{"formula": "In2O3(111) (bixbyite, clean surface)", "case": "surface In atom (bonded to 5 O, and to F of the adsorbate; 0.8 Å below the adsorbate-free surface's top heavy atom; one of 2 alike) beside reacted HF (split into F (on In) and H (on O)), surface concentration Γ = 0.56 nm⁻²", "xc": "r2SCAN ΔSCF on r2SCAN+rVV10 geometries", "remark": "its lab check passed, but had no case like this; its calibration, in a metal, may not carry over; other products may be lower", "core-level In 3d5/2 binding energy (from the vacuum level of the adsorbate-free surface, calibrated to one measured line) [eV]": 449.58}